With HSE06, we obtain for a neutral O vacancy in SrGa2O4 (I-42d) (28-atom cell) a calculated largest spacing between adjacent energy levels near the Fermi level of 3.282 eV and a calculated electronic gap between occupied and empty levels of 3.282 eV. As measured, undoped SrGa2O4 (phase not stated) has an optical gap of 4.7 eV (optical absorption).
Calculations on the (100) face of LaBi₂Sb₂ (lanthanum bismuth antimonide) (Cmcm, no. 63) (4.5 Å thick film) with r2SCAN yield a WF of 3.58 eV.
Calculations on a neutral indium-on-aluminum antisite in ordered LiIn₀.₅Al₀.₅Se₂ (I4̄2m, no. 121) (40 atoms per supercell) with PBEsol yield a calculated largest spacing between adjacent energy levels near the Fermi level of 1.534 eV and a calculated electronic gap between occupied and empty levels of 1.534 eV.
Calculations on intermetallic TaRhCoZn(100) surface (I4̄m2, no. 119) (8.0 Å thick film) with rev-vdW-DF2 yield a density of states within about 0.2 eV of the Fermi energy of 0.778 states/eV per atom.
With r2SCAN+SOC, we obtain for a zinc substitutional on copper (site 1 of 4) in Cu₉Sn₂Sb (copper tin antimonide) (C2/m, no. 12) (1 of 36 replaced) a density of states within about 0.4 eV of the Fermi energy of 0.272 states/eV per atom.
With HSE06+D3, we obtain for La₄HF₃Cl₈ (Imm2, no. 44) a mean interatomic distance between fluorine and its 3 nearest neighbouring atoms of 2.392 Å.
Calculations on the (010) face of Zr₂S₃ (zirconium sulfide) (C2/m, no. 12) (10.7 Å thick film) with BEEF-vdW (remark: doubtful: it includes the strain energy of another functional's geometry) yield a γ_surf of 0.70 J m-2.
Calculations on Sn3GeSSe7 (Cm) with r2SCAN (remark: doubtful: it includes the strain energy of another functional's geometry) yield a formation enthalpy of -0.35 eV per atom.
Calculations on YGe (yttrium germanide) (Pnma, no. 62) with r2SCAN+rVV10 yield a calculated band gap of 0.00 eV. When YGe (Cmcm) is measured, the band gap is 0 eV (metallic, no gap).
Calculations on Ba₂CaLa₃Ge₃Sn₃ (C2, no. 5) with SevenNet-0 (machine-learned potential) yield an arithmetic mean of the Voigt and Reuss shear moduli of 12.09 GPa, an isotropic Young's modulus in the Voigt–Reuss–Hill (VRH) scheme of 32.82 GPa, a highest zone-center phonon frequency of the computed cell of 131.6 cm⁻¹, an energy of mixing ΔE_mix (reference states: CaLaGeSn and BaLaGeSn, both in space group Amm2) of 10.14 meV atom⁻¹, a ν_VRH of 0.357 and a longitudinal sound velocity vl (polycrystalline) of 3.106 km/s.
Calculations on intermetallic Zn₄Cu₃Ag (R3̄m, no. 166) with r2SCAN yield a bulk elastic modulus of 123 GPa.
Calculations on a neutral silicon-on-platinum antisite (5-fold site) in Sc₂Pt₃CuSi₄ (scandium platinum copper silicide) (P4̄m2, no. 115) (40 atoms per supercell) with r2SCAN+D3(BJ) yield a density of states within about 0.4 eV of the Fermi energy of 0.362 states/eV per atom.
Calculations on ordered K₀.₅Na₀.₅CuTe(112̄0) surface (P3̄m1, no. 164) (8.8 Å thick film) with HISS (remark: doubtful: it includes the strain energy of another functional's geometry) yield a γ_surf of 0.41 J m-2.
Calculations on a neutral strontium self-interstitial in Sr₂Cu₆As₅ (strontium copper arsenide) (I4/mmm, no. 139) (26-site supercell, all Δμ = 0 relative to the elemental phases) with PET-MAD-S 1.6 (machine-learned potential) yield an energy of formation of 1.39 eV.
Calculations on InSb₃Se₆ (P2₁/m, no. 11) with PBEsol yield an electron band mass of 0.21 m_0.
With r2SCAN, we obtain for a neutral O vacancy (4-fold site) in BaMnS2O8 (R-3) (36-atom cell) a calculated largest spacing between adjacent energy levels near the Fermi level of 3.852 eV and a calculated electronic gap between occupied and empty levels of 3.852 eV.
With r2SCAN, we obtain for intermetallic Sc₂ZnAl(110) surface (P4/mmm, no. 123) (7.0 Å thick film) a density of states within about 0.2 eV of the Fermi energy of 0.813 states/eV per atom.
With HSE06, we obtain for a platinum substitutional on iridium in intermetallic BaIr₂RhGa₄ (R3̄m, no. 166) (1 of 8 replaced) a density of states within about 0.4 eV of the Fermi energy of 0.319 states/eV per atom.
Calculations on Cs₃ClBr₂ (P3̄m1, no. 164) with vdW-DF3-opt2 yield an electron band mass of 0.38 m_0.
Calculations on a neutral Sn vacancy in RuZnSn4 (I4/mcm) (24-atom cell, from the pure elements) with PBEsol yield an energy of formation of 1.15 eV.
With r2SCAN, we obtain for intermetallic Hf₅RuZn₄ (P4/mmm, no. 123) a formation enthalpy of -0.35 eV per atom.
With HSE06, we obtain for the (112̄0) face of HfZr₂S₆ (hafnium zirconium sulfide) (P3̄m1, no. 164) (7.0 Å thick film) a calculated direct band gap of 1.943 eV.
With HISS, we obtain for the (110) surface of monoclinic ZrO2 (P21/c) (3.6 Å film) an EA of 1.92 eV. As measured, ZrO2 (phase not stated) has an electron affinity of 2.5 eV.
With LDA, we obtain for CsAuTe₂Se(100) surface (C2/c, no. 15) (9.7 Å thick film) (remark: doubtful: it includes the strain energy of another functional's geometry) a γ_surf of 0.25 J m-2.